Computed values

At the r2SCAN+SOC level, FrTlInCl₃ (Cmmm, #65) (remark: doubtful: the cell and its end members may not have kept one structure) shows a FrTl₂Cl₃–FrIn₂Cl₃ mixing energy (I4/mmm endmembers as reference) of 0.289 meV per atom. At the HSE06 level, Fr2TlIn3Cl6 (Amm2) (remark: doubtful: it includes the strain energy of another functional's geometry) shows a FrTl₂Cl₃–FrIn₂Cl₃ mixing energy (I4/mmm endmembers as reference) of -3.511 meV per atom.